With BLYP, we obtain for Cr3As [Pm-3n, cubic] a density of electronic states g(E) within roughly 0.4 eV on either side of the Fermi level of 0.896 states/eV per atom.

Calculations on a neutral Y-on-In antisite (next to 6 Pd) in YPtPdIn [P-3m1, trigonal] (32-atom cell, from the pure elements) with SevenNet-l3i5 (machine-learned potential) yield a formation energy of -0.2 eV.

Calculations on Sc substituting for Hf in HfTiNiSi2 [I-4m2, tetragonal] (1 in 5) with PET-OMAD-S+D3(BJ) (machine-learned potential) yield a ΔE_sub of -0.3 eV.

Calculations on RuNbO4 [I41md, tetragonal] with SOGGA (remark: doubtful: it includes the strain energy of another functional's geometry) yield a formation energy of -1.9 eV per atom.

With PBEsol, we obtain for a (111)-oriented Rb2ReBr6 surface [Fm-3m, cubic] (12.1 Å film) (remark: not the ground state) an ionization potential of 5.2 eV.

With HSE06, we obtain for I substituting for Te (site 1 of 4) in WTiMo2Te8 [P-6m2, hexagonal] (1 in 24) a density of electronic states g(E) within roughly 0.4 eV on either side of the Fermi level of 0.244 states/eV per atom.

Calculations on the neutral Mn vacancy (next to 4 Nb and 4 Ta) in TaNb2Mn3 [P4/mmm, tetragonal] (24-atom cell, from the pure elements) with r2SCAN yield a formation energy of 1.9 eV.

Calculations on a (110) film of AuBi (about 10 Å thick, with Ag for the outermost Au) with PBEsol yield a density of electronic states g(E) within roughly 0.2 eV on either side of the Fermi level of 0.590 states/eV per atom.

Calculations on the (111) surface of Co3Ni [Pm-3m] (4.0 Å film) with mBEEF (remark: doubtful) yield a net magnetization of 1.6 μB/atom.

With PBEsol, we obtain for ZrTaNi4Si4 [Cmmm, orthorhombic] a density of electronic states g(E) within roughly 0.4 eV on either side of the Fermi level of 0.573 states/eV per atom, an isotropic shear modulus μ (Hill approximation) of 86.32 GPa, a polycrystalline Young's modulus (Hill) of 226.5 GPa, a maximum zone-centre phonon frequency ω_max of the modelled cell of 538.2 cm^-1, an E_mix (ref. TaNi2Si2 and ZrNi2Si2, both I4/mmm) of 5.358 meV atom⁻¹ and a Poisson's ratio (Voigt–Reuss–Hill average) of 0.312.

Calculations on L12-ordered AgCu3 with PBEsol yield a density of electronic states g(E) within roughly 0.2 eV on either side of the Fermi level of 0.307 states/eV per atom.

Calculations on a neutral Al-on-Fe antisite in FeAlF6 [P-31c] (48-atom cell) with PBEsol+DMFT yield a maximum long-time d-shell magnetic moment in the paramagnetic phase of 4.815 Bohr magnetons and a largest unscreened (instantaneous) d-shell local moment of 4.832 Bohr magnetons.